We ran r2SCAN with semicore states on amorphous In-Ga-Zn-O (In:Ga:Zn = 2:3:1) (defects: none) (remark: such values missed their lab check; a learned potential made the glass) and found that its mean size of the quadrupole coupling C_Q of ¹⁷O (mean over 8 quenched samples) is 4.16 MHz, its mean size of the quadrupole coupling C_Q of ¹⁷O (lowest of 8 quenched samples) is 3.93 MHz, its mean size of the quadrupole coupling C_Q of ¹⁷O (highest of 8 quenched samples) is 4.36 MHz, its scatter (1σ) of the mean size of the quadrupole coupling C_Q of ¹⁷O (over 8 quenched samples) is 0.15 MHz, its mean size of the quadrupole coupling C_Q of ⁶⁷Zn (mean over 8 quenched samples) is 22.3 MHz and its mean size of the quadrupole coupling C_Q of ⁶⁷Zn (lowest of 8 quenched samples) is 19.9 MHz. When the 98 O atoms in amorphous In-Ga-Zn-O (In:Ga:Zn = 3:1:1) (defect-free, melt-quenched sample 8) is calculated with HSE06 on r2SCAN geometries (remark: such values missed their lab check; a learned potential made the glass), the mean size of the quadrupole coupling C_Q of ¹⁷O (over all) is 3.74 MHz, the mean size of the quadrupole coupling C_Q of ¹⁷O (over the 42 bonded to 3 metals) is 4.97 MHz and the mean size of the quadrupole coupling C_Q of ¹⁷O (over the 53 bonded to 4 metals) is 2.79 MHz. When amorphous gallium-zinc oxide (1:2 Ga:Zn) (defects: none) is calculated with HSE06 on r2SCAN geometries (remark: such values missed their lab check; a learned potential made the glass), the mean size of the quadrupole coupling C_Q of ¹⁷O (mean over 7 quenched samples) is 3.81 MHz, the mean size of the quadrupole coupling C_Q of ¹⁷O (lowest of 7 quenched samples) is 3.74 MHz, the mean size of the quadrupole coupling C_Q of ¹⁷O (highest of 7 quenched samples) is 4.01 MHz, the scatter (1σ) of the mean size of the quadrupole coupling C_Q of ¹⁷O (over 7 quenched samples) is 0.09 MHz, the mean size of the quadrupole coupling C_Q of ⁶⁷Zn (mean over 7 quenched samples) is 23.8 MHz and the mean size of the quadrupole coupling C_Q of ⁶⁷Zn (lowest of 7 quenched samples) is 22.1 MHz. We ran r²SCAN on the 96 O atoms in amorphous indium-zinc oxide (2:1 In:Zn) (defect-free, melt-quenched sample 8) (remark: such values missed their lab check; a learned potential made the glass) and found that its mean size of the quadrupole coupling C_Q of ¹⁷O (over all) is 2.83 MHz, its mean size of the quadrupole coupling C_Q of ¹⁷O (over the 23 bonded to 3 metals) is 4.49 MHz and its mean size of the quadrupole coupling C_Q of ¹⁷O (over the 73 bonded to 4 metals) is 2.31 MHz.